Computed values

## Y2Te (Pnma)
r²SCAN+rVV10 results
yttrium 4d density of states at the Fermi energy per eV per yttrium atom: 0.89
tellurium 5s density of states at the Fermi energy per eV per tellurium atom: 0.007
tellurium 5p density of states at the Fermi energy per eV per tellurium atom: 0.068

## Sc2NiGe (P21/m)
DFT (r2SCAN) results
scandium 3d density of states at the Fermi energy per eV per scandium atom: 0.17
nickel 3d density of states at the Fermi energy per eV per nickel atom: 0.11
germanium 4s density of states at the Fermi energy per eV per germanium atom: 0.004
germanium 4p density of states at the Fermi energy per eV per germanium atom: 0.13

## MgNi2As2 (C2/m)
DFT (r2SCAN) results
nickel 3d density of states at the Fermi energy per eV per nickel atom: 0.56
arsenic 4s density of states at the Fermi energy per eV per arsenic atom: 0.037
arsenic 4p density of states at the Fermi energy per eV per arsenic atom: 0.34

## La2Rh2GeSi (P4mm)
DFT (r2SCAN) results
lanthanum 5d density of states at the Fermi energy per eV per lanthanum atom: 0.52
lanthanum 4f density of states at the Fermi energy per eV per lanthanum atom: 0.049
rhodium 4d density of states at the Fermi energy per eV per rhodium atom: 0.43
germanium 4s density of states at the Fermi energy per eV per germanium atom: 0.016
germanium 4p density of states at the Fermi energy per eV per germanium atom: 0.33
silicon 3p density of states at the Fermi energy per eV per silicon atom: 0.16

## Ca2CrH6 (Fm-3m)
DFT (r2SCAN) results
calcium 3d density of states at the Fermi energy per eV per calcium atom: 0.16
chromium 3d density of states at the Fermi energy per eV per chromium atom: 1.74
hydrogen 1s density of states at the Fermi energy per eV per hydrogen atom: 0.004

## La2AsSe (I41/amd)
r²SCAN+rVV10 results
lanthanum 5d density of states at the Fermi energy per eV per lanthanum atom: 0.56
lanthanum 4f density of states at the Fermi energy per eV per lanthanum atom: 0.11
arsenic 4s density of states at the Fermi energy per eV per arsenic atom: 0.002
arsenic 4p density of states at the Fermi energy per eV per arsenic atom: 0.080
selenium 4p density of states at the Fermi energy per eV per selenium atom: 0.046

## La2Pd3InAl4 (P-4m2)
DFT (r2SCAN) results
lanthanum 5d density of states at the Fermi energy per eV per lanthanum atom: 0.97
lanthanum 4f density of states at the Fermi energy per eV per lanthanum atom: 0.075
palladium 4d density of states at the Fermi energy per eV per palladium atom: 0.21
indium 5s density of states at the Fermi energy per eV per indium atom: 0.015
indium 5p density of states at the Fermi energy per eV per indium atom: 0.28
aluminum 3p density of states at the Fermi energy per eV per aluminum atom: 0.59

## TbRhGe2 (Immm)
DFT (r2SCAN) results
terbium 5d density of states at the Fermi energy per eV per terbium atom: 0.32
rhodium 4d density of states at the Fermi energy per eV per rhodium atom: 0.26
germanium 4s density of states at the Fermi energy per eV per germanium atom: 0.021
germanium 4p density of states at the Fermi energy per eV per germanium atom: 0.17

## Ti4Cr2Ge5 (Ibam)
DFT (r2SCAN) results
titanium 3d density of states at the Fermi energy per eV per titanium atom: 0.94
chromium 3d density of states at the Fermi energy per eV per chromium atom: 0.86
germanium 4s density of states at the Fermi energy per eV per germanium atom: 0.023
germanium 4p density of states at the Fermi energy per eV per germanium atom: 0.13

## ordered AgIn1.5Ga4.5 (Immm)
DFT (r2SCAN) results
silver 4d density of states at the Fermi energy per eV per silver atom: 0.060
indium 5s density of states at the Fermi energy per eV per indium atom: 0.16
indium 5p density of states at the Fermi energy per eV per indium atom: 0.21
gallium 4s density of states at the Fermi energy per eV per gallium atom: 0.082
gallium 4p density of states at the Fermi energy per eV per gallium atom: 0.27

## V3Mn8Ga (P3m1)
DFT (r2SCAN) results
vanadium 3d density of states at the Fermi energy per eV per vanadium atom: 0.90
manganese 3d density of states at the Fermi energy per eV per manganese atom: 0.60
gallium 4s density of states at the Fermi energy per eV per gallium atom: 0.034
gallium 4p density of states at the Fermi energy per eV per gallium atom: 0.15

## Hf5Ga2Bi (I4/mcm)
DFT (r2SCAN) results
hafnium 5d density of states at the Fermi energy per eV per hafnium atom: 1.13
gallium 4s density of states at the Fermi energy per eV per gallium atom: 0.010
gallium 4p density of states at the Fermi energy per eV per gallium atom: 0.23
bismuth 6s density of states at the Fermi energy per eV per bismuth atom: 0.011
bismuth 6p density of states at the Fermi energy per eV per bismuth atom: 0.081

## Pd6Au5In (Immm)
DFT (r2SCAN) results
palladium 4d density of states at the Fermi energy per eV per palladium atom: 0.24
gold 5d density of states at the Fermi energy per eV per gold atom: 0.12
indium 5s density of states at the Fermi energy per eV per indium atom: 0.11
indium 5p density of states at the Fermi energy per eV per indium atom: 0.25

## SrMgIn2Ga2 (P-3m1)
DFT (r2SCAN) results
strontium 4d density of states at the Fermi energy per eV per strontium atom: 0.55
indium 5s density of states at the Fermi energy per eV per indium atom: 0.082
indium 5p density of states at the Fermi energy per eV per indium atom: 0.33
gallium 4s density of states at the Fermi energy per eV per gallium atom: 0.080
gallium 4p density of states at the Fermi energy per eV per gallium atom: 0.40

## ordered Hf0.5Zr0.5CoIrZn (P-4m2)
DFT (r2SCAN) results
hafnium 5d density of states at the Fermi energy per eV per hafnium atom: 0.34
zirconium 4d density of states at the Fermi energy per eV per zirconium atom: 0.33
cobalt 3d density of states at the Fermi energy per eV per cobalt atom: 0.36
iridium 5d density of states at the Fermi energy per eV per iridium atom: 0.22
zinc 3d density of states at the Fermi energy per eV per zinc atom: 0.010

## Sr2Mn2P2N (C2/m)
DFT (r2SCAN) results
strontium 4d density of states at the Fermi energy per eV per strontium atom: 0.065
manganese 3d density of states at the Fermi energy per eV per manganese atom: 0.32
phosphorus 3p density of states at the Fermi energy per eV per phosphorus atom: 0.24
nitrogen 2p density of states at the Fermi energy per eV per nitrogen atom: 0.12

## Lu2Co2Al (Immm)
DFT (r2SCAN) results
lutetium 5d density of states at the Fermi energy per eV per lutetium atom: 0.60
lutetium 4f density of states at the Fermi energy per eV per lutetium atom: 0.004
cobalt 3d density of states at the Fermi energy per eV per cobalt atom: 0.76
aluminum 3p density of states at the Fermi energy per eV per aluminum atom: 0.54

## HfNb3Cr8 (P3m1)
DFT (r2SCAN) results
hafnium 5d density of states at the Fermi energy per eV per hafnium atom: 0.23
niobium 4d density of states at the Fermi energy per eV per niobium atom: 0.40
chromium 3d density of states at the Fermi energy per eV per chromium atom: 0.63

## Rh2PtIn3 (P-3m1)
DFT (r2SCAN) results
rhodium 4d density of states at the Fermi energy per eV per rhodium atom: 0.79
platinum 5d density of states at the Fermi energy per eV per platinum atom: 0.37
indium 5s density of states at the Fermi energy per eV per indium atom: 0.034
indium 5p density of states at the Fermi energy per eV per indium atom: 0.24

## Ta4FeGa (P4/mcc)
DFT (r2SCAN) results
tantalum 5d density of states at the Fermi energy per eV per tantalum atom: 0.58
iron 3d density of states at the Fermi energy per eV per iron atom: 0.78
gallium 4s density of states at the Fermi energy per eV per gallium atom: 0.013
gallium 4p density of states at the Fermi energy per eV per gallium atom: 0.16

## Sr2Zn3Ga5 (P-4m2)
DFT (r2SCAN) results
strontium 4d density of states at the Fermi energy per eV per strontium atom: 0.42
zinc 3d density of states at the Fermi energy per eV per zinc atom: 0.011
gallium 4s density of states at the Fermi energy per eV per gallium atom: 0.062
gallium 4p density of states at the Fermi energy per eV per gallium atom: 0.34

## La3Mg3IrIn2 (P-62m)
DFT (r2SCAN) results
lanthanum 5d density of states at the Fermi energy per eV per lanthanum atom: 1.60
lanthanum 4f density of states at the Fermi energy per eV per lanthanum atom: 0.095
iridium 5d density of states at the Fermi energy per eV per iridium atom: 0.33
indium 5s density of states at the Fermi energy per eV per indium atom: 0.023
indium 5p density of states at the Fermi energy per eV per indium atom: 1.25

## WFeP (P21/m)
DFT (r2SCAN) results
tungsten 5d density of states at the Fermi energy per eV per tungsten atom: 0.95
iron 3d density of states at the Fermi energy per eV per iron atom: 0.79
phosphorus 3p density of states at the Fermi energy per eV per phosphorus atom: 0.062

## MgAgIn (I4mm)
DFT (r2SCAN) results
silver 4d density of states at the Fermi energy per eV per silver atom: 0.051
indium 5s density of states at the Fermi energy per eV per indium atom: 0.095
indium 5p density of states at the Fermi energy per eV per indium atom: 0.40

## Ag4Zn (R-3m)
DFT (r2SCAN) results
silver 4d density of states at the Fermi energy per eV per silver atom: 0.035
zinc 3d density of states at the Fermi energy per eV per zinc atom: 0.005

## TiMnRuRh (F-43m)
DFT (r2SCAN) results
titanium 3d density of states at the Fermi energy per eV per titanium atom: 0.95
manganese 3d density of states at the Fermi energy per eV per manganese atom: 0.41
ruthenium 4d density of states at the Fermi energy per eV per ruthenium atom: 0.84
rhodium 4d density of states at the Fermi energy per eV per rhodium atom: 0.60

## LaMn4Si2 (P42/mnm)
DFT (r2SCAN) results
lanthanum 5d density of states at the Fermi energy per eV per lanthanum atom: 0.53
lanthanum 4f density of states at the Fermi energy per eV per lanthanum atom: 0.067
manganese 3d density of states at the Fermi energy per eV per manganese atom: 0.45
silicon 3p density of states at the Fermi energy per eV per silicon atom: 0.083

## WTeSe (C2/m)
r²SCAN+rVV10 results
tungsten 5d density of states at the Fermi energy per eV per tungsten atom: 0.32
tellurium 5s density of states at the Fermi energy per eV per tellurium atom: 0.004
tellurium 5p density of states at the Fermi energy per eV per tellurium atom: 0.27
selenium 4p density of states at the Fermi energy per eV per selenium atom: 0.065

## Y6Rh2In (Immm)
DFT (r2SCAN) results
yttrium 4d density of states at the Fermi energy per eV per yttrium atom: 0.80
rhodium 4d density of states at the Fermi energy per eV per rhodium atom: 0.16
indium 5s density of states at the Fermi energy per eV per indium atom: 0.027
indium 5p density of states at the Fermi energy per eV per indium atom: 0.31

## NiAl2 (I4/mcm)
DFT (r2SCAN) results
nickel 3d density of states at the Fermi energy per eV per nickel atom: 0.32
aluminum 3p density of states at the Fermi energy per eV per aluminum atom: 0.26

## Hf2TiRu3 (P4/mmm)
DFT (r2SCAN) results
hafnium 5d density of states at the Fermi energy per eV per hafnium atom: 0.16
titanium 3d density of states at the Fermi energy per eV per titanium atom: 0.29
ruthenium 4d density of states at the Fermi energy per eV per ruthenium atom: 0.12

## VIr (Cmmm)
DFT (r2SCAN) results
vanadium 3d density of states at the Fermi energy per eV per vanadium atom: 0.75
iridium 5d density of states at the Fermi energy per eV per iridium atom: 0.25